Calculated properties

Task: estimate the LDA result for YSc2In3Te6 in C2/m.
Answer: volume 29.2 Å³ per atom

Q: What does HSE give for monoclinic Cu2InGaSe2Te2 in C2, monoclinic?
A: The volume is 26.3 Å³ per atom.

Task: estimate the r²SCAN result for Sc3Rh2Ag in P4/mmm.
Answer: volume 17.7 Å³ per atom

Q: What does r²SCAN give for monoclinic Sc2HfTiIr3 in Cm, monoclinic?
A: The volume is 18.3 Å³ per atom.

Task: estimate the GGA-PBEsol result for orthorhombic Ti3Pd3GeSi2 in Imm2, orthorhombic.
Answer: volume 16.6 Å³ per atom

Task: estimate the PET-OMAD-S (machine-learned potential) result for orthorhombic ScHfZrAl3 in Imm2, orthorhombic.
Answer: volume 18.6 Å³ per atom

Task: estimate the GGA-PBEsol result for AgSi2As3 in Cc.
Answer: volume 22.1 Å³ per atom

Task: estimate the GGA-PBEsol result for orthorhombic Ca2Ag4Sn3Ge in Amm2, orthorhombic.
Answer: volume 22.8 Å³ per atom

Q: What does r²SCAN give for cubic ordered SnTe0.25Se0.75 in Pm-3m, cubic?
A: The volume is 28.5 Å³ per atom.

Task: estimate the MACE-MPA-0 (machine-learned potential) result for monoclinic CsInBr2 in C2/c, monoclinic (remark: doubtful: it relaxed to a cell whose proportions differ from the given one's by over 8%).
Answer: volume 46.9 Å³ per atom

Task: estimate the rev-vdW-DF2 result for monoclinic BiSb3S8 in Cm, monoclinic.
Answer: volume 23.5 Å³ per atom

Q: What does MACE-MPA-0 (machine-learned potential) give for monoclinic Sc2CrC2 in C2/m, monoclinic?
A: The volume is 13.5 Å³ per atom.

Q: What does SevenNet-0 (machine-learned potential) give for Sr3RuO5 in Immm?
A: The volume is 15.0 Å³ per atom.

Q: What does rVV10 give for CoTeI in Pmmn?
A: The volume is 27.0 Å³ per atom.

Task: estimate the r²SCAN+D3(BJ) result for monoclinic ordered Hf0.8Zr0.2Se2 in C2/m, monoclinic.
Answer: volume 25.3 Å³ per atom

Task: estimate the GGA-PBEsol result for Tl2MnCl6 in Fm-3m.
Answer: volume 24.3 Å³ per atom